Simulation summary

Compound & System & Theory & Remark & q$_{Bader}$ of the reacting Ta atom at the TS [e] & q$_{Bader}$ of the reacting N atom at the TS [e] \\
\hline
amorphous Ta$_2$O$_5$ with 4.7 OH groups per square nanometer & reaction O-H* + O-Ta(NMe2)4* → (O)2Ta(NMe2)3* + HNMe2 (later ligand exchange; following O-H* + Ta(NMe2)5 → O-Ta(NMe2)4* + HNMe2; the grafted Ta is bonded to one O and one OH of the surface), slab model with a 1.27 nm² lateral cell & r²SCAN+rVV10 & one patch of a glass that a learned potential made & 2.76 & -1.22 \\